First-principles data

1. the reaction Hf(CH3)2Cp2* + H* → Hf(CH3)2(Cp)* + CpH* on Si-terminated HfSi(210) (axes b < c < a): rev-vdW-DF2 (remark: this method puts whole depositions too far uphill) ΔE_rxn (species adsorbed separately) -0.58 eV
2. Si₃₀B₈O₇₂ model of borosilicate glass with four B for every 15 Si, reaction Si-O + NH3 → Si-NH2 + H-O of one molecule with one Si-O bond, single typical site: bond length 1.61 Å, Si under attack with 4 O neighbors, departing O with 2 Si neighbors and a bond angle of 153°: r2SCAN+rVV10 (remark: this method missed its lab check on reaction energies; the glass is a bond-switching model) Δ_rE relative to the infinitely separated molecule and glass, negative if exoergic 0.87 eV
3. SiH₃Cl* → SiH₂Cl* + H* on Ni/Si-terminated NiSi(111) with 8.6 preadsorbed CO per nm², in-plane cell area 1.16 nm²: rev-vdW-DF2 (remark: not checked against measurements; the surface itself rearranges; the layer rearranges into a higher form than its reference, and a lower one may exist) ΔE_rxn (species adsorbed separately) -0.31 eV
4. the reaction H2* → 2 H* on Ru(0001) precovered with 11.8 F per nm², 1.02 nm² cell: r2SCAN+rVV10//rev-vdW-DF2 (remark: not checked against measurements) ΔE_rxn (species adsorbed separately) 0.13 eV
5. amorphous SiO2 with 4.1 OH per nm², reaction O-H* + O-Co(iPr-amd)* → (O)2Co* + HiPr-amd (later ligand exchange; following O-H* + Co(iPr-amd)2 → O-Co(iPr-amd)* + HiPr-amd; the grafted Co is bonded to one O of the surface; iPr-amd = N,N'-diisopropylacetamidinato), 1.45 nm² cell: ωB97M-V//r2SCAN+rVV10 (remark: not checked against measurements; its electronic state is in doubt; one patch of a glass that a learned potential made; the initial surface has a lower form; the reference surface isn't in its lowest form) reaction energy to separated products at the most favorable site found 0.86 eV
6. CHCHN(a) → C₂H₂(a) + N(a) on the Al-terminated (100) face of NiAl: rev-vdW-DF2 (remark: not checked against measurements) ΔE_rxn (species adsorbed separately) -0.23 eV
7. formation of SiI₂* and OH* from SiI₂OH* on (101̄1)-oriented hexagonal MoSi₂ with a terminating Si layer: r2SCAN+rVV10//rev-vdW-DF2 (remark: not checked against measurements; the surface itself rearranges) ΔE_rxn (species adsorbed separately) -0.41 eV
8. CCNH* → CCN* + H* on Pt(111): optB88-vdW//rev-vdW-DF2 (remark: not checked against measurements) ΔE_rxn (species adsorbed separately) -0.03 eV
9. dissociation of adsorbed SiHI₃ into adsorbed SiI₃ and adsorbed H on the Si-terminated (021) surface of C49-TiSi₂ (indexed with a < c < b): r2SCAN+rVV10//rev-vdW-DF2 (remark: not checked against measurements; the surface itself rearranges; an adsorbate has partly split) ΔE_rxn (species adsorbed separately) -1.40 eV
10. CH₃CH₂OH* → CH₃CH₂O* + H* step on the (111) facet of Ir precovered with 1.9 hfac per nm², 1.61 nm² cell, hfac: hexafluoroacetylacetonate: rev-vdW-DF2 (remark: not checked against measurements) ΔE_rxn (species adsorbed separately) 0.53 eV
11. amorphous TiO₂ network, reaction Ti-O + CH3OH → Ti-OCH3 + H-O of one molecule with one Ti-O bond, a single 1.93 Å bond, picked for its low product energy, between the attacked Ti (bound to 5 O) and the leaving O (bound to 2 Ti, bond angle 155°): r2SCAN+rVV10 (remark: this method missed its lab check on reaction energies; a learned potential made the glass; other bonds change too; the search is unsure in glasses with a metal; the attacked bond doesn't fully break; includes a lasting rearrangement of the glass) Δ_rE relative to the infinitely separated molecule and glass, negative if exoergic -0.25 eV
12. reaction AlH(CH₃)₂* + RuF₅* → AlH(CH₃)₂F* + RuF₄* on the Al/Ru-terminated RuAl(110) surface: rev-vdW-DF2 (remark: this method puts whole depositions too far uphill) ΔE_rxn (species adsorbed separately) -1.01 eV
13. otherwise clean Si(001)-2×1 with one Ge atom substituted at the nearest equivalent top-layer site that is not bonded to the site, reaction SiH2Cl* → SiHCl* + H* (decomposition of an adsorbed fragment; the group's H moves to a surface Si atom that is three or more bonds from its site, and its Si atom bonds to a surface Ge atom that is two bonds from its site) at the two atoms of one dimer (Si-SiH2Cl and Si-Cl), A = 2.36 nm² per surface cell: r2SCAN+rVV10 (remark: not checked against measurements; a bare dimer is flat rather than buckled in some state; the reference surface relaxed to a lower form) reaction energy (ΔE_rxn) -0.37 eV
14. SiHF₂(a) → SiHF(a) + F(a) on the Si-terminated (110) face of Mo₅Si₃: RPBE//rev-vdW-DF2 (remark: not checked against measurements) ΔE_rxn (species adsorbed separately) 0.64 eV
15. 4H-SiC(000-1), with one H on each top C atom, etch step (*Si)CH3 + *Si-H → *Si-*Si + CH4(g) (CH4 leaving, with a neighbour's H; once the site has reacted with 2 H2), 0.98 nm² cell: HSE06-D3(BJ)//r2SCAN+rVV10 (remark: not checked against measurements; may include the relief of strain in an etched pit; on the hexagonally stacked one of this polytype's two terraces; other bonds change too) reaction energy with the products still on the surface, before desorption -0.84 eV
16. surface reaction HCOOH(ads) → HCO(ads) + OH(ads) on N(CH₃)₂-covered Mo(110) (2.7 N(CH₃)₂ per nm²), in-plane cell area 1.12 nm²: optB88-vdW//rev-vdW-DF2 (remark: not checked against measurements) ΔE_rxn (species adsorbed separately) -1.60 eV